Computed values

Compound	Space group	System	Method	Remark	Result
Zr₂Ru₃Sb₂	No. 160	electron carriers	HSE06 + spin-orbit coupling	-	thermoelectric power at 600 K and a carrier density of 1e+18 cm⁻³ -855 μV K⁻¹; thermoelectric power at 600 K and a carrier density of 1e+19 cm⁻³ -657 μV K⁻¹; thermoelectric power at 600 K and a carrier density of 1e+20 cm⁻³ -459 μV K⁻¹; thermoelectric power at 600 K and a carrier density of 1e+21 cm⁻³ -261 μV K⁻¹
MoO₃	No. 63	electron carriers	r²SCAN + spin-orbit coupling	The undoped crystal's own electrons and holes change the coefficient by 10 μV/K or more up to 10¹⁹ per cm³ at 600 K and up to 10²⁰ at 900 K, and the second set's often at heavier doping and lower temperature too. Those values hang on the gap, and on giving electrons and holes the same relaxation time. r2SCAN usually makes a gap too narrow. HSE06 gives these bands a gap of 1.10 eV	thermoelectric power at 600 K and a carrier density of 1e+18 cm⁻³ -242 μV K⁻¹; thermoelectric power at 600 K and a carrier density of 1e+19 cm⁻³ -275 μV K⁻¹; thermoelectric power at 600 K and a carrier density of 1e+20 cm⁻³ -156 μV K⁻¹; thermoelectric power at 600 K and a carrier density of 1e+21 cm⁻³ -36 μV K⁻¹
Ba₂SiSe₃S	No. 11	electron carriers	HSE06 + spin-orbit coupling	-	thermoelectric power at 600 K and a carrier density of 1e+18 cm⁻³ -609 μV K⁻¹; thermoelectric power at 600 K and a carrier density of 1e+19 cm⁻³ -412 μV K⁻¹; thermoelectric power at 600 K and a carrier density of 1e+20 cm⁻³ -223 μV K⁻¹; thermoelectric power at 600 K and a carrier density of 1e+21 cm⁻³ -87 μV K⁻¹
NZP-type BaZr₄(PO₄)₆	-	electron carriers	HSE06 + spin-orbit coupling	The electrons are so heavy that they may hop rather than move in bands, which the calculation assumes	thermoelectric power at 600 K and a carrier density of 1e+18 cm⁻³ -752 μV K⁻¹; thermoelectric power at 600 K and a carrier density of 1e+19 cm⁻³ -553 μV K⁻¹; thermoelectric power at 600 K and a carrier density of 1e+20 cm⁻³ -355 μV K⁻¹; thermoelectric power at 600 K and a carrier density of 1e+21 cm⁻³ -156 μV K⁻¹
Sr₆CaZr(BO₃)₆	No. 148	electron carriers	r²SCAN + spin-orbit coupling	The electrons are so heavy that they may hop rather than move in bands, which the calculation assumes	thermoelectric power at 600 K and a carrier density of 1e+18 cm⁻³ -768 μV K⁻¹; thermoelectric power at 600 K and a carrier density of 1e+19 cm⁻³ -570 μV K⁻¹; thermoelectric power at 600 K and a carrier density of 1e+20 cm⁻³ -371 μV K⁻¹; thermoelectric power at 600 K and a carrier density of 1e+21 cm⁻³ -173 μV K⁻¹
SiS	No. 36	free holes	r²SCAN + spin-orbit coupling	The undoped crystal's own electrons and holes change the coefficient by 10 μV/K or more up to 10¹⁹ per cm³ at 600 K and up to 10¹⁹ at 900 K, and the second set's often at heavier doping and lower temperature too. Those values, of which some even have their sign reversed, hang on the gap, and on giving electrons and holes the same relaxation time. r2SCAN usually makes a gap too narrow. HSE06 gives these bands a gap of 0.83 eV	thermoelectric power at 600 K and a carrier density of 1e+18 cm⁻³ 57 μV K⁻¹; thermoelectric power at 600 K and a carrier density of 1e+19 cm⁻³ 325 μV K⁻¹; thermoelectric power at 600 K and a carrier density of 1e+20 cm⁻³ 169 μV K⁻¹; thermoelectric power at 600 K and a carrier density of 1e+21 cm⁻³ 49 μV K⁻¹
Zr3Ni4Bi2Sb2	I-42m	electrons	r²SCAN + spin-orbit coupling	The undoped crystal's own electrons and holes change the coefficient by 10 μV/K or more up to 10¹⁸ per cm³ at 600 K and up to 10¹⁹ at 900 K, and the second set's often at heavier doping and lower temperature too. Those values hang on the gap, and on giving electrons and holes the same relaxation time. HSE06 gives these bands a gap of 0.59 eV	thermoelectric power at 600 K and a carrier density of 1e+18 cm⁻³ -411 μV K⁻¹; thermoelectric power at 600 K and a carrier density of 1e+19 cm⁻³ -457 μV K⁻¹; thermoelectric power at 600 K and a carrier density of 1e+20 cm⁻³ -271 μV K⁻¹; thermoelectric power at 600 K and a carrier density of 1e+21 cm⁻³ -112 μV K⁻¹
ordered Ga₀.₅Al₀.₅P	No. 160	electron carriers	r²SCAN + spin-orbit coupling	-	thermoelectric power at 600 K and a carrier density of 1e+18 cm⁻³ -596 μV K⁻¹; thermoelectric power at 600 K and a carrier density of 1e+19 cm⁻³ -399 μV K⁻¹; thermoelectric power at 600 K and a carrier density of 1e+20 cm⁻³ -209 μV K⁻¹; thermoelectric power at 600 K and a carrier density of 1e+21 cm⁻³ -83 μV K⁻¹
Y₂ZnO₄	No. 12	electron carriers	r²SCAN + spin-orbit coupling	-	thermoelectric power at 600 K and a carrier density of 1e+18 cm⁻³ -514 μV K⁻¹; thermoelectric power at 600 K and a carrier density of 1e+19 cm⁻³ -317 μV K⁻¹; thermoelectric power at 600 K and a carrier density of 1e+20 cm⁻³ -139 μV K⁻¹; thermoelectric power at 600 K and a carrier density of 1e+21 cm⁻³ -30 μV K⁻¹
Cd₂Sn₂AsP₃	No. 5	electron carriers	HSE06 + spin-orbit coupling	-	thermoelectric power at 600 K and a carrier density of 1e+18 cm⁻³ -263 μV K⁻¹; thermoelectric power at 600 K and a carrier density of 1e+19 cm⁻³ -106 μV K⁻¹
SrZnO2	Pnma	electrons	HSE06 + spin-orbit coupling	-	thermoelectric power at 600 K and a carrier density of 1e+18 cm⁻³ -446 μV K⁻¹; thermoelectric power at 600 K and a carrier density of 1e+19 cm⁻³ -253 μV K⁻¹; thermoelectric power at 600 K and a carrier density of 1e+20 cm⁻³ -94 μV K⁻¹
MgCdSeS	No. 156	free holes	HSE06 + spin-orbit coupling	-	thermoelectric power at 600 K and a carrier density of 1e+18 cm⁻³ 579 μV K⁻¹; thermoelectric power at 600 K and a carrier density of 1e+19 cm⁻³ 382 μV K⁻¹; thermoelectric power at 600 K and a carrier density of 1e+20 cm⁻³ 198 μV K⁻¹; thermoelectric power at 600 K and a carrier density of 1e+21 cm⁻³ 83 μV K⁻¹